Simulation summary

With r2SCAN, we obtain for monoclinic Sr2TlTaO6 [C2/m] an electron effective mass m* of 0.36 m0.

Calculations on Si4Ge3Sn [P3m1] with HSE06 yield a softest optical mode frequency at q = 0 (negative if unstable) of 54.27 cm^-1.

Calculations on rhombohedral Ga3Al2P2Bi3 [R3m] with r2SCAN yield an atomic volume of 26.9 A^3/atom.

With HSE06, we obtain for rhombohedral CuAlTe2 [R3m] (+3% uniaxial deformation along [1-100]) (remark: without LO-TO splitting) a highest Γ-point phonon frequency of 381 cm^-1.

With PET-OMat-S (machine-learned potential), we obtain for Hf3Sc2Zn [P4/mmm] a bulk elastic modulus of 81 GPa.

With PBEsol, we obtain for cubic SnHg3S4 [P-43m] (remark: doubtful) a ⟨ε∞⟩ of 10.45 and a directionally averaged long-wavelength refractive index of 3.233.

Calculations on rhombohedral InGa3P2Sb2 [R3m] ([11-20]–[1-100] shear strain: +4.5%) with r2SCAN (remark: without LO-TO splitting) yield a highest Γ-point phonon frequency of 356 cm^-1.

Calculations on Pt5AlP [P4/mmm] with HSE06 yield an electronic DOS in a window of about ±0.2 eV centered on the Fermi energy of 0.095 states/eV per atom.

With LDA, we obtain for cubic Ba3AsBr3 [Pm-3m] (at the lattice parameters of Sr3AsBr3) (remark: doubtful: the gap is so narrow that the bands may be crossed or inverted) a calculated E_gap of 0.05 eV.

With r2SCAN, we obtain for tetragonal Al2Se5 [I4/m] (-0.5% equibiaxial strain in (001)) (remark: without LO-TO splitting) a highest Γ-point phonon frequency of 415 cm^-1.

With PBEsol, we obtain for tetragonal LiCuInAlTe4 [I-4] (uniaxially strained by +3% along [110], zero transverse strain) (remark: doubtful) a ⟨ε∞⟩ of 9.182 and a directionally averaged long-wavelength refractive index of 3.030.

With PET-MAD-S 1.6 (machine-learned potential), we obtain for cubic CdRhPdZn [F-43m] a softest optical mode frequency at q = 0 (negative if unstable) of 148.7 cm^-1.

Calculations on orthorhombic Ti3Ru4Ta [Pmmm] with r2SCAN yield an atomic volume of 14.7 A^3/atom.

With MACE-MPA-0 (machine-learned potential), we obtain for orthorhombic Hf3TaCN3 [Pmmm] an atomic volume of 11.6 A^3/atom.

Calculations on CdHfN2 [R-3m] with r2SCAN+SOC yield an atomic volume of 12.7 A^3/atom.

With r2SCAN, we obtain for monoclinic Cu4Pt [C2/m] a ΔHf of -0.11 eV atom⁻¹.

Calculations on ZnMoO4 [I41/a] with HSE06 yield a calculated E_gap of 3.05 eV. Experimentally, ZnMoO4 (wolframite, P2/c) has a band gap of 3.22 eV.

With r2SCAN, we obtain for tetragonal BeZn4S5 [I-4m2] (at the lattice parameters of BeZn4Se5) an avg. NN distance rNN of 2.398 Å and an average S-site bond length (4 nearest neighbors) of 2.413 Å.

With PET-OMat-S (machine-learned potential), we obtain for tetragonal MgYCu2 [P4/mmm] a softest optical mode frequency at q = 0 (negative if unstable) of 101.6 cm^-1.

With PBEsol, we obtain for monoclinic ZnGa2SiAs3P [Cm] an atomic volume of 21.3 A^3/atom.

Calculations on face-centered cubic Rh with MS2 yield an electronic DOS in a window of about ±0.2 eV centered on the Fermi energy of 1.173 states/eV per atom and an average vF of 6.443 10⁵ m/s.

Calculations on orthorhombic MoMnIrNi [Pmmm] with PBEsol (remark: doubtful) yield a ν_VRH of 0.267, a longitudinal wave velocity of the polycrystalline aggregate of 5.913 km s⁻¹, a polycrystalline transverse sound velocity of 3.333 km s⁻¹ and a θD from elastic constants of 473.4 K.

With vdW-DF2, we obtain for tetragonal Ca3Al2O6 [I4/mmm] (remark: without LO-TO splitting) a highest Γ-point phonon frequency of 734 cm^-1.

Calculations on BaYF5 [P4/mmm] (-1.5% biaxial strain in the (001) plane) with HISS yield a calculated smallest direct gap of 9.767 eV.